MACE-MPA-0 (machine-learned potential) run on Ti8Mo2NiPt (I4/mmm) (remark: doubtful: the cell and its end members may not have kept one structure) finished: energy of mixing from Ti4MoNi and Ti4MoPt in the P4/mmm structure = -2.687 meV/atom